Calculated properties

Task: estimate the HSE06 result for a defect pair of N at the O position and Ca at the Hf position in baddeleyite-type HfO2 (charge -2, spin 1/2, on the O site with 4 Hf at a mean 2.20 Å, about C1 symmetry, nucleus: O with 2 Hf at 1.96 to 2.04 Å and 1 Ca at 2.21 Å, 2.69 Å from the atom with the most spin).
Answer: ¹⁷O HFC principal value Aii (lowest in magnitude) -5.76 MHz, ¹⁷O principal hyperfine coupling constant (middle by magnitude) -5.93 MHz, principal component of A(¹⁷O) with the largest absolute value -19.5 MHz and core correction A1c to the ¹⁷O Fermi-contact hyperfine coupling 3.43 MHz

Q: What does HSE06 give for a defect pair of N at the O position and Ge at the Al position in sapphire (Al2O3) (charge +1, spin 1/2, about C1 symmetry, nucleus: O with 4 Al at 1.85 to 1.99 Å, 2.73 Å from the atom with the most spin)?
A: The ¹⁷O HFC principal value Aii (lowest in magnitude) is 0.69 MHz, the ¹⁷O principal hyperfine coupling constant (middle by magnitude) is 0.72 MHz, the principal component of A(¹⁷O) with the largest absolute value is -6.43 MHz and the core correction A1c to the ¹⁷O Fermi-contact hyperfine coupling is 1.64 MHz.